First-principles data

1. (101) face of alpha-cristobalite SiO₂ carrying 4.9 hydroxyls per square nanometre as single silanols, Zr atom (in C7H11NZr; bonded to N and 5 C, and to 2 O of the surface) of the adsorbed product of the step O-Zr(C5H5)(NMe2)2* + H → O-Zr(C5H5)(NMe2)* + HNMe2 (earlier: ZrCp(NMe2)3 binds at O-H and loses NMe2 as HNMe2), coverage 0.61 per nm²: r2SCAN ΔSCF on r2SCAN+rVV10 geometries (remark: its lab check passed, but had no case like this; its calibration, in a metal, may not carry over; the product may have lower forms; about the mean of a spin-split line; less sure for a transition metal in a compound) Zr 3d5/2 XPS binding energy referred to the vacuum level of the surface before adsorption and calibrated to a single measured peak 185.65 eV
2. hydroxylated monoclinic ZrO2(-111), with 4.5 bridging OH per nm², surface Zr atom (bonded to 6 O, and to O of the adsorbate; 1.3 Å below the adsorbate-free surface's top heavy atom) beside reacted H2O2 (split into HO2 (on Zr) and H (on O)), coverage 0.75 per nm²: HSE06 ΔSCF on r2SCAN+rVV10 geometries (remark: its lab check passed, but had no case like this; its calibration, in a metal, may not carry over; other products may be lower; less sure for a transition metal in a compound) Zr 3d5/2 XPS binding energy referred to the vacuum level of the surface before adsorption and calibrated to a single measured peak 186.62 eV
3. OH-terminated m-HfO₂(1̄11) (terminal OH: 2.3 nm⁻², bridging OH: 2.3 nm⁻²), Zr atom (in C6H18N3Zr; bonded to 3 N, and to 2 O of the surface) of reacted Zr(NMe2)4 (split into C6H18N3Zr (on Hf and O) and C2H7N (with H from the slab, with no bond to the surface)), coverage 0.76 per nm²: HSE06 ΔSCF on r2SCAN+rVV10 geometries (remark: its lab check passed, but had no case like this; its calibration, in a metal, may not carry over; other products may be lower; less sure for a transition metal in a compound) Zr 3d5/2 XPS binding energy referred to the vacuum level of the surface before adsorption and calibrated to a single measured peak 185.78 eV
4. bare Cu(111), Zr atom (bonded to 4 I, and to 3 Cu of the surface) of intact adsorbed ZrI4, coverage 1.14 per nm²: PBEsol ΔSCF on r2SCAN+rVV10 geometries (remark: its lab check passed, but had no case like this; its calibration, in a metal, may not carry over; less sure for a transition metal in a compound) Zr 3d5/2 core-level binding energy (CLBE, Fermi-level reference, aligned to one measured peak) 180.07 eV
5. bare TiN(100), Zr atom (bonded to 3 N and 5 C, and to N of the surface) of intact adsorbed ZrCp(NMe2)3, coverage 0.86 per nm²: r2SCAN ΔSCF on r2SCAN+rVV10 geometries (remark: its lab check passed, but had no case like this; its calibration, in a metal, may not carry over; less sure for a transition metal in a compound) Zr 3d5/2 core-level binding energy (CLBE, Fermi-level reference, aligned to one measured peak) 180.85 eV
6. gaseous (cyclopentadienyl)tris(dimethylamido)zirconium (ZrCp(NMe2)3), Zr atom (bonded to 3 N and 5 C), isolated molecule: RPBE ΔSCF on r2SCAN+rVV10 geometries (remark: its lab check passed, but lacked some of these elements; its calibration, in a metal, may not carry over; less sure for a transition metal in a compound) Zr 3d5/2 photoelectron peak position on a vacuum-referenced binding-energy scale calibrated with one experimental line 185.26 eV
7. gaseous tetrakis(tert-butoxo)zirconium (Zr(OtBu)4), Zr atom (bonded to 4 O), isolated molecule: PBEsol ΔSCF on r2SCAN+rVV10 geometries (remark: its lab check passed, but lacked some of these elements; its calibration, in a metal, may not carry over; less sure for a transition metal in a compound) Zr 3d5/2 photoelectron peak position on a vacuum-referenced binding-energy scale calibrated with one experimental line 186.13 eV
8. bare (100) face of MgO, Zr atom (bonded to 4 Cl, and to O of the surface) of intact adsorbed ZrCl4, coverage 0.71 per nm²: r2SCAN ΔSCF on r2SCAN+rVV10 geometries (remark: its lab check passed, but had no case like this; its calibration, in a metal, may not carry over; a bond of the surface opens; less sure, as electrons probably drifted into a level that the hole pulls down; less sure for a transition metal in a compound) Zr 3d5/2 XPS binding energy referred to the vacuum level of the surface before adsorption and calibrated to a single measured peak 186.93 eV
9. bare CoSi2(111), ending in a Si-Co-Si trilayer, Zr atom (bonded to 3 N and 5 C) of intact adsorbed ZrCp(NMe2)3, coverage 0.91 per nm²: PBEsol ΔSCF on r2SCAN+rVV10 geometries (remark: its lab check passed, but had no case like this; its calibration, in a metal, may not carry over; less sure for a transition metal in a compound) Zr 3d5/2 core-level binding energy (CLBE, Fermi-level reference, aligned to one measured peak) 180.87 eV
10. gaseous bis(cyclopentadienyl)dimethylzirconium (ZrCp2Me2), Zr atom (bonded to 12 C), isolated molecule: r2SCAN ΔSCF on r2SCAN+rVV10 geometries (remark: its lab check passed, but lacked some of these elements; its calibration, in a metal, may not carry over; less sure for a transition metal in a compound) Zr 3d5/2 photoelectron peak position on a vacuum-referenced binding-energy scale calibrated with one experimental line 185.81 eV
11. (110) surface of molybdenum with a 2×1 superstructure of oxygen in threefold hollows at half-monolayer coverage, Zr atom (bonded to 3 N and 5 C, and to 2 O of the surface) of intact adsorbed ZrCp(NMe2)3, coverage 0.89 per nm²: RPBE ΔSCF on r2SCAN+rVV10 geometries (remark: its lab check passed, but had no case like this; its calibration, in a metal, may not carry over; at best metastable, as a reacted form is lower; less sure for a transition metal in a compound) Zr 3d5/2 core-level binding energy (CLBE, Fermi-level reference, aligned to one measured peak) 180.84 eV
12. gaseous tetramethoxozirconium (Zr(OMe)4), Zr atom (bonded to 4 O), isolated molecule: RPBE ΔSCF on r2SCAN+rVV10 geometries (remark: its lab check passed, but lacked some of these elements; its calibration, in a metal, may not carry over; less sure for a transition metal in a compound) Zr 3d5/2 photoelectron peak position on a vacuum-referenced binding-energy scale calibrated with one experimental line 186.65 eV
13. bare Ir(111), Zr atom (in C9H17N2Zr; bonded to 2 N and 5 C, and to 3 Ir of the surface) of reacted ZrCp(NMe2)3 (split into C9H17N2Zr (on Ir) and C2H6N (on Ir)), coverage 0.98 per nm²: PBEsol ΔSCF on r2SCAN+rVV10 geometries (remark: its lab check passed, but had no case like this; its calibration, in a metal, may not carry over; other products may be lower; less sure for a transition metal in a compound) Zr 3d5/2 core-level binding energy (CLBE, Fermi-level reference, aligned to one measured peak) 179.90 eV
14. bare ZrN(100): RPBE ΔSCF on r2SCAN+rVV10 geometries (remark: its lab check passed, but had no case like this; its calibration, in a metal, may not carry over) Zr 3d5/2 core-electron binding energy (CEBE) in the bulk interior, with respect to EF and calibrated to a single experimental line 179.66 eV
15. amorphous Si3N4 with 4.3 NH2 and 4.3 NH per nm², Zr atom (bonded to 3 N and 5 C, and to N of the surface) of intact adsorbed ZrCp(NMe2)3, coverage 0.86 per nm²: HSE06 ΔSCF on r2SCAN+rVV10 geometries (remark: its lab check passed, but had no case like this; one small patch, and a learned potential made the glass; the surface is metastable, as it has a lower form; partly dissociated, with a bond stretched by over 18%; its calibration, in a metal, may not carry over; a bond of the surface opens; less sure for a transition metal in a compound) Zr 3d5/2 XPS binding energy referred to the vacuum level of the surface before adsorption and calibrated to a single measured peak 185.50 eV
16. hydroxylated α-Al₂O₃(0001) termination with 15.3 μ-OH/nm², Zr atom (bonded to 4 N, and to O of the surface) of intact adsorbed Zr(NEtMe)4, coverage 0.73 per nm²: HSE06 ΔSCF on r2SCAN+rVV10 geometries (remark: its lab check passed, but had no case like this; its calibration, in a metal, may not carry over; less sure for a transition metal in a compound) Zr 3d5/2 XPS binding energy referred to the vacuum level of the surface before adsorption and calibrated to a single measured peak 184.80 eV
17. bare Si(100), with buckled dimers (p(2×2)), Zr atom (in Cl2Zr; bonded to 2 Cl, and to 3 Si of the surface) of reacted ZrCl4 (split into Cl2Zr (on Si) and 2 × Cl (on Si)), coverage 0.85 per nm²: r2SCAN ΔSCF on r2SCAN+rVV10 geometries (remark: its lab check passed, but had no case like this; its calibration, in a metal, may not carry over; other products may be lower; less sure, as electrons probably drifted into a level that the hole pulls down; less sure for a transition metal in a compound) Zr 3d5/2 XPS binding energy referred to the vacuum level of the surface before adsorption and calibrated to a single measured peak 185.70 eV